Q: What does r2SCAN give for hexagonal Ta$_6$Si$_3$B in P6$_3$/mcm?
A: The net magnetic moment μ is 0.00 Bohr magnetons per atom.

Q: What does PBE give for orthorhombic Ir$_3$OsLa$_2$Si$_4$ in C222?
A: The net magnetic moment μ is 0.00 Bohr magnetons per atom.

Q: What does PBE give for monoclinic SrB$_2$O$_3$F$_2$ in P2$_1$?
A: The net magnetic moment μ is 0.00 Bohr magnetons per atom.

Q: What does r²SCAN+rVV10 give for triclinic Ni$_5$Ba$_2$O$_{10}$Br$_2$ in P$\bar{1}$ (remark: the magnetic order is undecided)?
A: The net magnetic moment μ is 0.00 Bohr magnetons per atom.

Task: estimate the r2SCAN result for tetragonal Cs$_3$Cl$_3$F$_4$ in I4/mcm.
Answer: net magnetic moment μ 0.00 Bohr magnetons per atom

Q: What does r2SCAN give for monoclinic BeV$_2$P in P2$_1$/m?
A: The net magnetic moment μ is 0.00 Bohr magnetons per atom.

Task: estimate the r²SCAN+rVV10 result for NaPd4P2 in Cmmm.
Answer: net magnetic moment μ 0.00 Bohr magnetons per atom

Task: estimate the r²SCAN+rVV10 result for trigonal K$_2$ZrP$_2$O$_8$ in P$\bar{3}$m1.
Answer: net magnetic moment μ 0.00 Bohr magnetons per atom

Q: What does r²SCAN+rVV10 give for cubic WGdBaKO$_6$ in F$\bar{4}$3m?
A: The net magnetic moment μ is 0.70 Bohr magnetons per atom.

Q: What does r²SCAN+rVV10 give for monoclinic ordered BSe$_{0.25}$S$_{0.75}$ in Pm?
A: The net magnetic moment μ is 0.00 Bohr magnetons per atom.

Task: estimate the r2SCAN result for monoclinic NbHfSr$_2$O$_6$ in P2$_1$/c.
Answer: net magnetic moment μ 0.00 Bohr magnetons per atom

Q: What does r2SCAN give for Tl2CuFeO5 in P-6m2?
A: The net magnetic moment μ is 0.00 Bohr magnetons per atom.

Task: estimate the PBE result for cubic SnAg$_4$Mg$_3$ in Im$\bar{3}$m.
Answer: net magnetic moment μ 0.00 Bohr magnetons per atom

Task: estimate the r²SCAN+U result for CaVF5 in C2/c.
Answer: net magnetic moment μ 0.00 Bohr magnetons per atom

Q: What does r2SCAN give for orthorhombic Eu$_2$HOBr in Cmme?
A: The net magnetic moment μ is 2.80 Bohr magnetons per atom.

Task: estimate the r2SCAN result for cubic Pt$_3$NaH$_4$ in Pm$\bar{3}$n.
Answer: net magnetic moment μ 0.00 Bohr magnetons per atom